formula & case & functional & remark & result \\
\hline
amorphous InGaO_x (In/Ga = 1/5) & Ga atom (bonded to 4 O; 3.27 Å from the defect) at interstitial H (charge -1; as H on metal; nearest metals Ga at 1.6 Å, In at 2.3 Å, Ga at 3.0 Å, In at 3.1 Å and Ga at 3.2 Å) & DFT (r2SCAN) & such values missed their lab check; a learned potential made the glass; usually not the lowest form at this charge; the sign means little, as η is near 1 & ⁷¹Ga C_Q 13.3 MHz; EFG asymmetry parameter η 0.91 \\
amorphous InGaO_x (In/Ga = 1/1) & Ga atom (bonded to 4 O at 1.79 to 1.89 Å) (the higher in coupling of 2 such), defect-free, quenched sample 5 & r2SCAN with semicore states & such values missed their lab check; a learned potential made the glass & ⁷¹Ga C_Q -16.9 MHz \\
a-InGaZnO (In:Ga:Zn = 2:3:1) & Ga atom (bonded to 4 O; 3.59 Å from the defect) at an O vacancy holding one H (charge -1; as H on metal; the missing O was bonded to 2 In and 2 Ga; nearest metals In at 1.6 Å, In at 2.1 Å, Ga at 2.2 Å, Ga at 2.3 Å and Zn at 3.4 Å) & LAK on r2SCAN geometries & such values missed their lab check; a learned potential made the glass; metals trap two of the electrons, and in HSE06 such forms are almost never as stable as charge +1 & ⁷¹Ga C_Q 13.6 MHz \\
a-Ga2O3 & Ga atom (bonded to 5 O; 3.31 Å from the defect) at an O vacancy (charge +2; the missing O was bonded to 3 Ga; nearest metals Ga at 1.4 Å, Ga at 2.0 Å, Ga at 2.3 Å, Ga at 2.7 Å and Ga at 3.3 Å) & LAK on r2SCAN geometries & such values missed their lab check; a learned potential made the glass & ⁷¹Ga C_Q -18.4 MHz \\
amorphous GaZnO_x (Ga/Zn = 5/1) & Ga atom (bonded to 5 O; to 4 O without the defect; 2.42 Å from the defect) at interstitial H (charge -1; as a hydroxyl; nearest metals Ga at 2.3 Å, Ga at 2.4 Å, Ga at 2.4 Å, Zn at 2.7 Å and Ga at 3.1 Å) & DFT (r2SCAN) & such values missed their lab check; a learned potential made the glass; metals trap two of the electrons; includes a lasting rearrangement of the glass & ⁷¹Ga C_Q -17.5 MHz; EFG asymmetry parameter η 0.87 \\
amorphous GaZnO_x (Ga/Zn = 2/1) & Ga atom (bonded to 4 O; 3.31 Å from the defect) at an O vacancy holding one H (charge +1; as H on metal; the missing O was bonded to 2 Ga and 2 Zn; nearest metals Ga at 1.7 Å, Ga at 2.2 Å, Zn at 2.5 Å, Zn at 2.5 Å and Zn at 2.9 Å) & HSE06 on r2SCAN geometries & such values missed their lab check; a learned potential made the glass & ⁷¹Ga C_Q 14.6 MHz \\
a-InGaZnO (In:Ga:Zn = 1:4:1) & Ga atom (bonded to 4 O; 4.00 Å from the defect) at interstitial H (charge -1; as H on metal; nearest metals In at 1.9 Å, In at 2.1 Å, Ga at 2.8 Å, In at 3.0 Å and Ga at 3.0 Å) & HSE06 on r2SCAN geometries & such values missed their lab check; a learned potential made the glass; usually not the lowest form at this charge & ⁷¹Ga C_Q 15.1 MHz \\